Relaxed structures from a DFT study of N on O's site near the interface of amorphous Al2O3 on amorphous InGa3Zn2O8

They can include metastable forms and reference structures, such as a clean host or a free molecule. Learned potentials proposed many of the starting structures, and made any amorphous part.

A periodic cell (Al104Ga60In20NO315Zn40, charge +2, net moment 1 μB), relaxed in HSE06:
540
Lattice="11 11 0 -11 11 0 0 0 25.3497" pbc="T T T"
Ga -2.635 3.945 0.227
O -3.128 9.375 0.216
O 7.868 9.367 0.216
Ga -2.623 14.929 0.209
O 0.284 9.905 0.272
O 0.277 20.908 0.283
In 2.532 3.906 0.405
In 2.532 14.893 0.399
O -5.398 7.193 0.664
O 5.606 7.191 0.679
Zn -3.463 11.321 0.692
Zn 7.525 11.305 0.696
Zn -7.401 11.695 0.671
Zn 3.596 11.678 0.672
Ga -1.414 9.094 0.923
Ga -5.455 16.244 0.945
Ga 5.542 16.242 0.937
Ga -1.418 20.09 0.923
Ga 3.45 7.338 0.982
Ga 3.438 18.329 0.972
O -2.053 5.502 1.138
O 3.688 5.469 1.127
O -2.055 16.487 1.134
O 3.687 16.462 1.112
In -0.022 6.199 1.231
O 1.52 7.719 1.177
O -5.207 14.202 1.195
O 5.797 14.188 1.193
In -0.024 17.192 1.229
O 1.514 18.719 1.174
O -2.023 2.869 1.605
O -2.008 13.858 1.592
Zn -0.063 13.885 1.648
O 0.34 1.007 1.742
Zn -0.076 2.893 1.661
O -7.725 10.141 1.746
O 0.35 11.999 1.73
O -8.03 13.314 1.672
O 2.975 13.302 1.667
O 3.281 10.125 1.751
Zn -9.562 9.688 1.89
Zn 1.438 9.694 1.888
O -2.021 10.55 2.137
O 8.972 10.545 2.143
O -4.72 11.369 2.186
O 6.27 11.351 2.19
O 0.737 4.497 2.341
O -1.125 7.808 2.325
O 0.742 15.486 2.334
O -1.133 18.799 2.317
Ga -4.964 13.111 2.611
Ga 6.041 13.096 2.609
O -7.067 7.821 2.73
Zn -2.706 17.423 2.746
O -5.012 5.52 2.768
Zn -2.697 6.423 2.759
O 3.937 7.821 2.754
O -5.014 16.526 2.783
O -3.761 8.011 3.071
O 7.24 8.008 3.094
Ga -0.71 11.396 3.12
Ga 10.284 11.389 3.125
Zn -2.34 3.682 3.278
Ga -5.39 7.295 3.3
Ga 5.612 7.296 3.338
Zn -2.325 14.692 3.255
Ga 2.82 13.016 3.447
Ga -7.159 9.906 3.452
Ga 3.848 9.889 3.461
In -3.722 10.014 3.453
In 7.277 10.012 3.467
Ga -8.192 13.028 3.453
O 0.367 9.85 3.593
O 0.359 20.839 3.586
O 4.646 13.543 3.846
O -6.361 13.557 3.85
O 0.931 6.744 3.906
O 7.271 13.441 3.942
O -3.729 13.471 3.931
Zn -6.247 15.594 3.889
Zn 4.762 15.578 3.877
O 0.93 17.733 3.886
Ga -0.303 8.098 3.964
Ga -0.309 19.083 3.955
Ga 1.246 4.836 4.077
O 2.862 11.362 4.148
Ga 1.252 15.826 4.068
O -8.15 11.372 4.15
Zn 2.789 18.141 4.246
O -1.004 1.82 4.294
O -2.32 5.249 4.303
Zn 2.79 7.146 4.273
O -1.003 12.829 4.283
O -2.313 16.254 4.292
O -5.59 9.766 4.378
O 5.413 9.757 4.399
O 1.744 2.97 4.572
O 1.755 13.959 4.565
O 3.096 16.219 4.648
O 3.089 5.224 4.667
O -8.061 8.917 4.982
O 2.946 8.916 5.016
O -2.413 10.681 4.952
O 8.589 10.665 4.969
O -5.86 7.218 5.122
Zn -9.422 10.328 5.107
Zn 1.589 10.335 5.119
O 5.142 7.217 5.162
Ga -2.711 12.529 5.191
Ga 8.297 12.513 5.213
Ga 5.466 13.455 5.55
O -0.97 8.044 5.649
Ga -5.545 13.477 5.552
O -5.121 15.279 5.617
O 5.886 15.259 5.603
O -0.988 19.017 5.632
O 0.507 4.707 5.822
O 0.508 15.692 5.808
Zn -0.313 2.917 5.854
Ga -6.411 8.837 5.928
Zn -0.317 13.908 5.852
Ga 4.595 8.841 5.966
O -4.377 12.187 6.111
O 6.632 12.17 6.13
In -3.214 4.98 6.194
In -3.214 15.984 6.175
Zn 4.777 5.866 6.429
Zn 4.779 16.855 6.373
O -2.256 2.856 6.502
In 2.423 3.872 6.506
O -2.271 13.87 6.483
In 2.424 14.844 6.494
Zn -0.271 6.342 6.58
Zn -0.286 17.321 6.564
In -1.903 9.592 6.697
In 9.085 9.556 6.706
O 0.584 10.296 6.717
O -6.974 13.45 6.731
O 4.031 13.424 6.726
O 0.558 21.282 6.699
O -6.495 10.43 6.954
O 4.522 10.427 6.997
O -3.922 9.187 7.216
O 7.07 9.164 7.261
Ga -4.73 10.82 7.321
Ga 6.293 10.812 7.361
O 0.931 13.474 7.445
O 0.944 2.481 7.453
O -1.844 5.748 7.46
O -1.852 16.724 7.464
O 1.282 18.043 7.479
O -4.712 6.005 7.623
O 1.259 7.062 7.56
O 3.591 5.088 7.747
O -6.809 8.025 7.72
Zn -9.521 11.609 7.722
O 3.615 16.067 7.705
O -4.725 16.995 7.686
O 4.194 8.03 7.781
Ga 0.832 8.77 7.817
Zn 1.498 11.615 7.763
Ga 0.814 19.735 7.779
O 8.849 11.246 8.092
O -2.159 11.282 8.073
Ga -6.595 12.904 8.434
Ga 4.426 12.894 8.432
In -2.996 13.214 8.446
O -0.915 8.933 8.532
In 8.02 13.198 8.475
O -0.928 19.81 8.484
Ga -7.175 9.752 8.613
Zn 2.852 17.682 8.646
Zn 2.835 6.69 8.735
In -4.846 7.816 8.721
Ga 3.847 9.763 8.664
O -4.909 12.141 8.681
O 6.105 12.139 8.703
In 6.136 7.813 8.792
O -8.985 9.48 8.903
O -7.891 11.714 8.855
O 3.127 11.722 8.891
Ga 5.412 15.812 8.888
O -3.904 3.978 9.029
O 2.036 9.492 8.951
Ga -5.598 15.822 8.952
O -3.925 14.962 9.096
Ga 0.354 2.736 9.216
Zn -2.228 5.088 9.197
Ga 0.324 13.72 9.21
Zn -2.293 16.115 9.213
O -1.366 3.216 9.54
O -1.401 14.189 9.534
O -5.585 9.648 9.599
O -6.549 14.275 9.647
O 4.461 14.283 9.628
O 0.222 0.876 9.72
O 5.432 9.673 9.674
O 0.24 11.861 9.703
Ga -1.403 10.901 9.756
Ga 9.565 10.93 9.799
O 1.565 3.955 9.892
O -6.184 6.281 9.902
Ga -1.539 7.936 9.944
O 1.562 14.928 9.854
Ga -1.577 18.878 9.921
O 4.78 6.277 9.988
O -3.271 7.403 9.984
O -3.288 18.265 10.009
Zn -9.124 11.019 10.316
O -1.04 6.236 10.407
Zn 1.905 11.021 10.371
O -1.045 17.197 10.441
Zn -4.722 11.173 10.476
Zn 6.279 11.233 10.563
O -2.794 11.929 10.597
O 8.201 12.007 10.569
O 2.056 17.879 10.595
O 2.02 6.886 10.704
Ga 3.058 3.351 10.831
Ga 3.058 14.322 10.803
O -1.199 9.479 11.037
O -1.269 20.446 10.989
In 0.634 5.397 11.229
In 0.684 16.387 11.153
O -8.094 9.793 11.324
O 2.909 9.776 11.403
O -8.534 12.74 11.526
O 2.432 12.742 11.531
In -1.854 2.586 11.677
Zn -3.136 6.278 11.658
In -1.908 13.533 11.661
Ga 4.407 17.321 11.684
Ga 4.429 6.34 11.799
Zn -3.166 17.206 11.791
Ga 2.143 19.258 11.832
Ga 2.145 8.249 11.964
O -0.12 14.542 12.008
O 3.555 15.636 12.02
O -0.033 3.55 12.094
O -2.823 4.436 12.122
O 3.643 4.596 12.086
O -5.589 11.742 12.127
O 5.318 12.032 12.071
O -4.939 6.842 12.343
O -2.983 15.294 12.261
O 6.072 6.826 12.465
Zn 3.713 11.106 12.532
Zn -7.38 11.162 12.47
O -0.698 1.091 12.828
Ga 1.075 1.563 12.802
Ga -1.174 20.046 12.828
Ga -1.155 9.13 12.888
O -0.645 12.052 12.897
Ga 1.134 12.515 12.857
O 3.495 18.463 12.878
O 3.482 7.443 13.006
O -2.515 7.861 12.954
O -2.511 18.766 12.999
O 0.608 19.277 12.965
O 0.581 8.347 13.097
O 0.663 16.602 13.286
O 0.537 5.683 13.35
Ga 6.184 12.882 13.408
Ga -4.267 8.112 13.473
Ga 6.729 8.202 13.546
O -9.041 11.072 13.519
O 2.047 11.081 13.58
Ga -4.502 11.898 13.562
O 8.017 13.092 13.588
O -2.945 12.95 13.694
O 5.997 14.697 13.733
Al 0.078 15.023 13.709
Al -3.156 4.101 13.818
O 6.559 9.994 13.774
Zn 4.09 15.118 13.756
Al 0.112 4.063 13.864
Zn 3.92 4.091 13.854
O -4.178 10.047 13.891
O 1.408 2.841 14.037
Al -3.144 14.895 13.962
O 1.329 13.851 14.075
O -5.118 14.333 14.126
Al 0.718 18.027 14.258
Al 0.589 7.074 14.371
O 9.732 10.009 14.39
O -1.358 10.009 14.536
O -1.501 3.959 14.596
Ga 9.449 11.944 14.561
O -1.429 14.943 14.625
O -3.466 5.674 14.734
Al -7.243 7.508 14.66
Ga -1.418 11.979 14.661
Al 3.718 7.493 14.84
N -5.4 13.174 14.792
O -3.542 16.439 14.879
O 4.186 5.706 15.032
O -5.277 7.622 15.007
O 4.219 16.726 14.992
O 5.821 7.597 15.134
O -7.598 9.29 15.061
O 3.446 9.293 15.122
Al -8.978 10.487 15.147
O 5.534 12.353 15.111
Al 2.128 10.502 15.207
O 2.142 17.841 15.236
O 2.041 6.836 15.294
Al 6.498 10.83 15.296
O -0.655 18.242 15.3
Al -5.086 5.729 15.521
O -0.772 7.337 15.48
O 3.344 14.456 15.512
O 3.207 3.514 15.621
Al -3.639 9.979 15.569
Al -5.149 16.834 15.71
Al -2.24 17.478 15.749
Al 1.47 2.518 15.829
O -0.415 1.906 15.868
O 0.76 4.313 15.873
Al 2.436 5.185 15.906
Al -2.387 6.587 15.892
O 8.092 11.373 15.885
Al 1.539 13.559 15.863
Al 2.595 16.173 15.882
Al -0.991 19.976 15.861
O -2.773 11.392 16.037
O -8.658 11.978 16.032
O -0.361 12.929 15.955
O 0.706 20.653 16.034
O -2.884 8.435 16.092
Al -0.93 9.051 16.084
O 0.769 9.694 16.052
O 2.383 12.009 16.071
O 0.927 15.322 16.099
O -2.655 19.235 16.076
Al 4.845 13.698 16.16
Al -1.133 3.577 16.378
Al -6.299 13.928 16.358
Al -1.088 14.589 16.438
O -5.147 9.799 16.473
O 5.811 9.797 16.526
O 5.887 15.137 16.463
Al -6.846 9.473 16.654
O -5.235 15.27 16.707
Al 6.708 8.25 16.762
Al 4.158 9.33 16.771
O -1.974 5.173 16.931
O -2.875 13.904 16.93
O -1.908 16.191 16.939
O -2.825 2.848 16.985
O 4.088 7.612 17.018
Al -4.771 8.08 16.952
O -4.166 6.381 17.076
O -6.649 7.776 17.166
O -4.149 17.428 17.18
Al -3.609 4.378 17.381
Al -3.591 15.476 17.387
Al 8.065 12.178 17.474
O 2.614 5.315 17.636
O -8.034 10.215 17.59
O 2.993 10.223 17.62
Al -2.97 12.269 17.565
O 2.777 16.391 17.612
O -6.601 12.909 17.682
O 4.442 12.979 17.674
O 1.63 2.586 17.771
Al 1.269 9.662 17.789
O 1.678 13.585 17.821
Al 1.211 20.625 17.776
Al -8.245 12.023 17.932
Al 2.815 12.066 17.93
O -0.746 9.165 18.044
O -0.586 3.482 18.205
Al 2.929 6.978 18.177
O 1.479 7.987 18.237
O -0.59 14.487 18.227
Al 3.057 18.046 18.187
O 1.571 18.971 18.217
O -0.646 20.115 18.17
O 6.648 11.602 18.343
Al 1.333 15.397 18.26
Al 1.268 4.33 18.395
O -4.371 11.594 18.384
Al 0.019 1.811 18.533
O 6.985 8.56 18.488
O 9.485 11.8 18.458
O -1.529 11.892 18.526
O 0.218 5.743 18.588
O -4.128 8.473 18.553
O -9.976 11.236 18.573
O 1.001 11.23 18.59
Al 0.054 12.847 18.562
O 0.249 16.759 18.569
Al -1.431 5.069 18.943
Al -3.625 6.814 19.021
O -1.888 6.894 19.034
Al -0.137 7.443 18.962
Al -1.396 16.084 18.978
Al -3.609 17.861 18.97
Al -0.102 18.453 18.967
O -3.404 4.829 19.079
O -3.358 15.808 19.105
O -1.867 17.884 19.106
Al -5.762 12.523 19.248
Al 5.268 12.552 19.217
Al -1.414 10.313 19.338
Al 6.491 10.055 19.438
Al 9.583 10.251 19.358
Al -4.533 10.028 19.511
O 4.812 9.355 19.611
O -6.222 9.38 19.651
O -7.509 11.928 19.684
O 3.525 11.94 19.66
O 3.55 6.8 19.788
O 3.603 17.821 19.817
O 1.995 15.292 20.044
O 1.972 4.256 20.095
O -4.934 6.432 20.144
O 6.061 6.45 20.078
O -4.93 13.913 20.124
O 6.099 13.905 20.139
O 0.576 1.919 20.239
O -2.892 10.112 20.216
O 8.093 10.123 20.236
O 0.603 12.91 20.269
Al -9.907 11.176 20.482
Al 1.107 11.165 20.486
Al -4.75 15.707 20.521
Al 5.008 7.843 20.622
Al -5.989 7.857 20.645
O 2.214 9.749 20.574
O -8.824 9.751 20.591
O 5.82 11.457 20.63
Al 6.223 15.686 20.57
O -1.132 4.737 20.669
O 0.292 7.504 20.673
Al -7.154 10.457 20.709
Al 3.894 10.473 20.67
O -5.175 11.47 20.671
O -1.082 15.715 20.692
O 0.323 18.496 20.684
Al 3.042 5.501 20.843
O -0.43 10.32 20.761
Al 3.054 16.508 20.833
O -0.448 21.357 20.787
Al 1.433 14.074 21.224
Al 1.393 3.035 21.267
O 4.471 4.599 21.382
O 4.468 15.579 21.388
Al 0.14 5.839 21.542
Al 1.834 8.163 21.535
O 6.368 8.645 21.526
O -4.612 8.693 21.486
Al -4.314 12.839 21.49
Al 6.694 12.801 21.496
Al 0.178 16.834 21.558
Al 1.834 19.171 21.55
O 1.896 6.261 21.936
O 3.698 8.22 21.872
O -7.296 8.278 21.887
Al -3.247 9.625 21.892
Al 7.729 9.6 21.891
O 1.938 17.281 21.949
O -3.711 4.876 22.044
O -2.642 13.371 21.968
O 8.366 13.357 21.978
O -3.713 15.895 22.023
Al -2.028 15.238 22.14
Al -2.022 4.221 22.151
O 2.787 13.445 22.238
O -9.887 11.441 22.272
O 1.118 11.392 22.276
O -8.226 13.477 22.27
O 0.473 3.988 22.392
O 0.568 15.024 22.396
O 4.016 10.94 22.473
O -6.996 10.963 22.493
Al -0.259 10.186 22.591
Al -0.267 21.204 22.599
O -1.784 9.072 22.717
Al -6.766 14.399 22.662
Al 4.232 14.369 22.659
O -1.795 20.073 22.718
O -1.123 6.046 22.77
O 7.212 11.126 22.838
O 5.724 13.443 22.844
O -5.277 13.465 22.846
O -1.106 17.045 22.774
O -3.77 11.129 22.855
O 0.92 8.829 23.033
Al 2.584 11.827 23.039
O 0.918 19.856 23.043
Al -8.424 11.85 23.057
O -5.892 6.439 23.343
Al -4.336 5.784 23.438
O 5.097 6.413 23.382
Al -4.338 16.779 23.434
Al -1.657 7.488 23.547
Al -6.703 7.943 23.485
Al 4.3 7.926 23.477
Al -5.516 10.843 23.506
Al 5.478 10.824 23.508
Al -2.441 12.403 23.466
Al 8.551 12.388 23.474
Al -1.658 18.487 23.542
O -0.95 11.496 23.865
O 10.045 11.493 23.876
O -1.654 14.766 23.926
O -1.676 3.777 23.95
O -3.335 7.137 24.011
O -3.334 18.127 24.013
Al 0.088 3.978 24.076
O -5.508 9.169 24.098
O 5.487 9.155 24.104
Al 0.111 14.982 24.059
O -6.88 14.498 24.418
O 4.12 14.481 24.412
O -8.03 8.04 24.634
O 2.976 8.036 24.634
O -8.845 11.566 24.702
O 2.166 11.558 24.69
O -4.304 4.608 24.825
Al 1.141 8.4 24.78
Al -5.223 13.61 24.767
Al 5.774 13.588 24.768
O -4.296 15.597 24.818
Al 1.132 19.407 24.783
O -5.81 11.877 24.902
O 5.185 11.859 24.902
O -3.402 12.935 24.865
O 7.589 12.915 24.87
O 0.976 5.162 25.007
O -0.648 7.716 24.988
Al -4.338 8.211 25.041
Al 6.661 8.2 25.043
O 0.98 16.162 25.013
O -0.651 18.718 24.985
O 0.569 2.607 25.074
O 0.584 13.605 25.06
Al 0.448 0.765 25.232
Al 0.457 11.761 25.215
